{"compound": "ZnPt5Co4", "space_group": "No. 123", "method": "r2SCAN", "calculated band gap [eV]": 0.00}
{"compound": "monoclinic In2Ge2O7", "system": "phosphorus substitutional on germanium, sublattice concentration 1/8", "method": "r2SCAN", "lattice constant a [Å]": 6.715, "lattice constant b [Å]": 8.856, "lattice constant c [Å]": 4.906, "mean distance from the doped site to its 4 nearest neighbours [Å]": 1.547, "change in volume per atom [%]": -0.216}
{"compound": "TiPtPd", "space_group": "Pnma", "system": "neutral Pt vacancy, 24-atom cell", "method": "PBEsol", "density of states within about 0.4 eV of the Fermi level [states/eV per atom]": 0.702}
{"compound": "La6PtSe5", "space_group": "C2/m", "system": "(010) surface, 6.4 Å film", "method": "r2SCAN+SOC", "electron affinity [eV]": 2.57}
{"compound": "KAsF6", "space_group": "R-3m", "system": "(11-20) surface, 15.0 Å film", "method": "r2SCAN+D3(BJ)-ATM", "electron affinity [eV]": 3.56}
{"compound": "In3Ni2", "space_group": "No. 164", "system": "calcium substitutional on indium (6-fold site), sublattice concentration 1/18", "method": "r2SCAN", "lattice constant a [Å]": 4.424, "lattice constant c [Å]": 5.268, "mean distance from the doped site to its 6 nearest neighbours [Å]": 2.765, "change in volume per atom [%]": 1.510}
{"compound": "SnGe2Si4C3", "space_group": "Cm", "method": "HSE06", "remark": "doubtful: it includes the strain energy of another functional's geometry", "formation energy [eV/atom]": 0.32}
{"compound": "Mo6W(101) surface", "space_group": "No. 139", "system": "film 9.3 angstroms in thickness", "method": "r2SCAN", "work function [eV]": 3.74}